* CrMo2Fe6Si3 (space group Immm): DFT-PBEsol crystal density 8.109 g/cm³, ⟨d_NN⟩ 2.425 angstrom, a 4.067 angstrom, unit cell dimension b 5.479 angstrom, lattice parameter c 12.19 angstrom, mean Cr–neighbor distance (8 nearest neighbors) 2.426 angstrom
* InGa2Sb3 (space group Cmc21): DFT-r2SCAN crystal density 5.559 g/cm³, ⟨d_NN⟩ 2.682 angstrom, a 4.417 angstrom, unit cell dimension b 22.99 angstrom, lattice parameter c 7.290 angstrom, mean Sb–neighbor distance (4 nearest neighbors) 2.718 angstrom
* MgCd4ZnS6 (space group P3m1): DFT-r2SCAN crystal density 4.227 g/cm³, ⟨d_NN⟩ 2.468 angstrom, a 4.071 angstrom, lattice parameter c 20.02 angstrom, ⟨d⟩ from the S site to its 4 NNs 2.498 angstrom
* Cs2NaRhF6 (space group Fm-3m), +3% (001) biaxial strain: DFT-r2SCAN crystal density 4.875 g/cm³, ⟨d_NN⟩ 2.251 angstrom, distance from fluorine to the closest atom in its first coordination shell 1.998 angstrom, longest F bond length in the first coordination shell 2.009 angstrom, ε_⊥ (normal to the (001) plane) -2.301 %
* CaPd2PGe (space group I4mm): DFT-r2SCAN crystal density 6.703 g/cm³, ⟨d_NN⟩ 2.557 angstrom, a 4.217 angstrom, lattice parameter c 9.933 angstrom, ⟨d⟩ from the Ge site to its 5 NNs 2.480 angstrom
* In4N3P (space group P3m1): DFT-r2SCAN crystal density 6.209 g/cm³, ⟨d_NN⟩ 2.209 angstrom, a 3.679 angstrom, lattice parameter c 12.14 angstrom, d_avg (In site to first-shell neighbours) 2.202 angstrom
* PdCdF6 (space group R-3): DFT-r2SCAN crystal density 5.114 g/cm³, ⟨d_NN⟩ 1.955 angstrom, a 5.087 angstrom, lattice parameter c 14.46 angstrom, ⟨d⟩ from the Cd site to its 6 NNs 2.228 angstrom; vs measured: density = 5.16 g/cm³ (LiSbF6 type, X-ray), a = 5.08, c = 14.39 Å (LiSbF6 type)
* Pb3CdSe2Te2 (space group R3m): DFT-r2SCAN crystal density 6.074 g/cm³, ⟨d_NN⟩ 2.893 angstrom, a 4.382 angstrom, lattice parameter c 56.57 angstrom, ⟨d⟩ from the Pb site to its 4 NNs 3.104 angstrom
* As4SeS3Br4 (space group Cm): HSE06+D3 crystal density 3.976 g/cm³, ⟨d_NN⟩ 2.396 angstrom, a 12.48 angstrom, unit cell dimension b 7.616 angstrom, lattice parameter c 9.330 angstrom, lattice angle β of the conventional cell 131.6 deg
* Mg3Zn2Sn (space group P4/mmm): DFT-r2SCAN crystal density 4.579 g/cm³, ⟨d_NN⟩ 2.890 angstrom
* Ca2LaO2 (space group R-3m): r2SCAN+D3(BJ) crystal density 4.306 g/cm³, ⟨d_NN⟩ 2.396 angstrom, a 3.483 angstrom, lattice parameter c 27.65 angstrom, ⟨d⟩ from the O site to its 6 NNs 2.485 angstrom
* SnZn3Se2STe (space group Cm): DFT-HSE06 crystal density 5.098 g/cm³, ⟨d_NN⟩ 2.488 angstrom, a 8.109 angstrom, unit cell dimension b 8.455 angstrom, lattice parameter c 6.068 angstrom, lattice angle β of the conventional cell 97.92 deg
* Ca2SeF2 (space group I4/mmm): DFT-r2SCAN crystal density 3.726 g/cm³, ⟨d_NN⟩ 2.491 angstrom, a 3.792 angstrom, lattice parameter c 12.22 angstrom, ⟨d⟩ from the Ca site to its 4 NNs 2.318 angstrom
* Re2Se3Te (space group P-6m2): r2SCAN+rVV10 crystal density 9.289 g/cm³, ⟨d_NN⟩ 2.555 angstrom, a 3.436 angstrom, lattice parameter c 25.77 angstrom, ⟨d⟩ from the Re site to its 6 NNs 2.555 angstrom
* Pd5Ni (space group P4/mmm): DFT-PBEsol crystal density 11.74 g/cm³, ⟨d_NN⟩ 2.640 angstrom, a 2.714 angstrom, lattice parameter c 11.34 angstrom, ⟨d⟩ from the Pd site to its 12 NNs 2.719 angstrom
* FrCs3I4 (space group Cmmm): DFT-r2SCAN crystal density 3.911 g/cm³, ⟨d_NN⟩ 3.898 angstrom, a 11.07 angstrom, unit cell dimension b 15.65 angstrom, lattice parameter c 5.534 angstrom, ⟨d⟩ from the I site to its 6 NNs 3.914 angstrom